Simulation summary

According to MACE-MPA-0 (machine-learned potential), the V$_{3}$Mn (110) surface [Fm$\bar{3}$m] (6.1 Å slab) has a surface energy of 2.61 J m-2.

At the hybrid DFT (HSE06) level, the Y$_{2}$BiTe (11$\bar{2}$0) surface [R$\bar{3}$m] (8.7 Å slab) (remark: doubtful: it includes the strain energy of another functional's geometry) shows a surface energy of 0.85 J m-2.